Calculated properties

mBEEF predicts that PdPtSn (space group P2$_{1}$/m, no. 11) has a density of states within about 0.4 eV of the Fermi level of 0.254 states/eV per atom.
HISS predicts that Al$_{Ru}^{0}$ (site 2 of 2) in Ru$_{2}$CoAl$_{3}$ (space group P4/nmm, no. 129) (simulation box of 24 atoms) has a density of states within about 0.4 eV of the Fermi level of 0.173 states/eV per atom.
DFT (PBEsol) gives Y$_{Cr}$ in Cr$_{3}$Si (space group Pm$\bar{3}$n, no. 223) (1 of 24 replaced) a density of states within about 0.4 eV of the Fermi level of 0.691 states/eV per atom.
LAK predicts that Hg$_{Al}$ in Mg$_{4}$AlSn (space group P4/mmm, no. 123) (1 of 4 replaced) has a density of states within about 0.4 eV of the Fermi level of 0.307 states/eV per atom.
AM05 gives Re substituting for Fe in Fe3Ge (space group Pm-3m) (16.7% Re) a density of states within about 0.4 eV of the Fermi level of 0.875 states/eV per atom, a spin polarisation near the Fermi level of -29.75 %, a net spin moment of the cell of 12.65 μB and a largest spin moment on one atom of 2.478 μB.
SOGGA gives neutral Zn_Te in ZnCu2GeS2Te2 (space group Fmm2, #42) (32-atom supercell) a density of states within about 0.4 eV of the Fermi level of 0.180 states/eV per atom.
DFT-LDA gives TaWMo$_{3}$S$_{10}$ (space group Cm, no. 8) a density of states within about 0.4 eV of the Fermi level of 0.241 states/eV per atom.
rMS-RPBEl predicts that Ta$_{6}$VMo$_{5}$C$_{2}$N$_{6}$ (space group Cm, no. 8) (distant dopant pair) has a density of states within about 0.4 eV of the Fermi level of 0.429 states/eV per atom.
v2-sregTM predicts that Mn substituting for Sc in LaSc2In3 (space group P4/mmm) (1 in 8) has a density of states within about 0.4 eV of the Fermi level of 0.737 states/eV per atom, a spin polarisation near the Fermi level of -0.87 %, a net spin moment of the cell of 4.401 μB and a largest spin moment on one atom of 3.692 μB.
HISS predicts that Cu$_{Ag}$ in Ca$_{3}$Pd$_{2}$Ag (space group P4/mmm, no. 123) (1 of 4 replaced) has a density of states within about 0.4 eV of the Fermi level of 0.319 states/eV per atom.
v2-sregTM predicts that Cd$_{Ca}$ in Ca$_{2}$Zn$_{3}$ (space group P4/mbm, no. 127) (1 of 12 replaced) has a density of states within about 0.4 eV of the Fermi level of 0.534 states/eV per atom.
optB88-vdW predicts that Ti$_{4}$SiBi$_{2}$ (space group I4/mcm, no. 140) has a density of states within about 0.4 eV of the Fermi level of 1.036 states/eV per atom.